First-principles data

crystal; symmetry; method; theoretical band gap Eg [eV]
SnPdRhHf; F-43m, No. 216; r2SCAN-L; 0.00
WTa2CN2; Pm, No. 6; HSE03+SOC; 0.00